DFT results

* Ca2Sn2GeP (P4mm): PBEsol (remark: without LO-TO splitting) maximum zone-center phonon frequency (no LO-TO splitting) 323 cm^-1
* Mg2Hg4Se5S (Cm), +1.5% (100) biaxial strain, out-of-plane dimension fixed: SevenNet-l3i5 (machine-learned potential) (remark: without LO-TO splitting) maximum zone-center phonon frequency (no LO-TO splitting) 294 cm^-1
* In2BN2As (P3m1): PBEsol (remark: without LO-TO splitting) maximum zone-center phonon frequency (no LO-TO splitting) 1115 cm^-1
* BaCdCO3F2 (P63/m): PBEsol (remark: without LO-TO splitting) maximum zone-center phonon frequency (no LO-TO splitting) 1440 cm^-1